Computed values

1. MgCs2S2 (space group #72): r2SCAN+rVV10 weighted surface energy of the Wulff shape 0.34 J m-2, largest {hkl} Wulff area fraction 31 %, flatness of the equilibrium crystal habit 1.17, elongation of the crystal's equilibrium form 1.78, Wulff crystal sphericity 0.88, ΔE_f (5 nm particle) -1.455 eV atom⁻¹